Calculated properties

compound  space group  functional  result
BaYGa  P4/nmm, No. 129  r²SCAN  average Bader charge of Ba 1.05 e; average Bader charge of Y 1.42 e; average Bader charge of Ga -2.47 e
RaFeO2Br  Cmcm  r2SCAN+U  hole effective mass along c 0.57 m0
BiNbO₄  C2/c, No. 15  r2SCAN shifted to the HSE06 gap  n (E ∥ b, λ = 589 nm) 2.41; refractive index for 589 nm light polarised at an angle of 61° to the a-axis 2.51; refractive index at 589 nm at 21° to the c axis 2.61
Ba6Ti5OS15  C2221  HSE  theoretical band-gap energy 1.50 eV
ScAg₂Sn  Pmmn, No. 59  r²SCAN  average Bader charge of Sc 1.53 e; average Bader charge of Ag -0.47 e; average Bader charge of Sn -0.59 e
ordered SrGe₀.₅Si₀.₅  P2₁/m, No. 11  r²SCAN  lightness in the CIE L*a*b* color space 70; a* -6; yellowness (b*) 0.00; C* (CIELAB color) 6
HfTiCo2Ir2Zn2  P-4m2  r²SCAN  average Bader charge of Hf 1.67 e; average Bader charge of Ti 1.51 e; average Bader charge of Co -0.26 e; average Bader charge of Ir -1.61 e; average Bader charge of Zn 0.27 e
KBa₂AcS₄  P2/m, No. 10  r2SCAN+rVV10  electron band mass 0.50 m0